First-principles data

Formula; Symmetry; System; Theory; Remark; Overall reaction energy per atom removed [eV]
amorphous AlF3; -; reaction Al* + 3 F* + 2 HCl(g) → Al vacancy + AlFCl2(g) + 2 HF(g) at a top Al atom (originally bonded to 5 F), 1.39 nm² cell; r²SCAN+rVV10; "this method missed its lab check on which materials etch; one site of one small amorphous model"; 4.83
YF3(s); Pnma; etch reaction YF3(s) + TMEDA(g) → YF3(TMEDA)(g) (TMEDA = tetramethylethylenediamine); RPBE//r²SCAN+rVV10; only r2SCAN+rVV10 has a lab check's verdict; 1.11
HfF4(100); -; reaction Hf* + 4 F* + 4 Ga(NMe2)3(g) → Hf vacancy + Hf(NMe2)4(g) + 4 GaF(NMe2)2(g) at a top Hf atom (originally bonded to 6 F), surface unit cell of 1.52 nm²; RPBE//r²SCAN+rVV10; r2SCAN+rVV10 missed its lab check on which materials etch; 2.37
HfF4(100); -; reaction Hf* + 4 F* + PEt3(g) → Hf vacancy + HfF4(PEt3)(g) at a top Hf atom (originally bonded to 6 F), surface unit cell of 1.52 nm²; ωB97M-V//r²SCAN+rVV10; not checked against measurements; 2.67